First-principles data

HSE06-D3(BJ)//r2SCAN+rVV10 run on GaF₃(011̄2) (6-fold coordinated site), reaction Ga(NMe2)* + F* + HNMe2(g) → Ga(NMe2)2* + HF(g) at a top Ga atom (originally bonded to 6 F), 2.01 nm² cell (remark: not checked against measurements; a state may be metastable) finished: reaction energy of the ligand's uptake = 0.41 eV
rev-vdW-DF2//r2SCAN+rVV10 run on α-AlF₃(011̄2) plus one AlF₃ unit, reaction Al(CH3COO)* + F* + CH3COOH(g) → Al(CH3COO)2* + HF(g) at the added Al atom (originally bonded to 5 F), 1.92 nm² cell (remark: not checked against measurements; a state may be metastable) finished: reaction energy of the ligand's uptake = -0.81 eV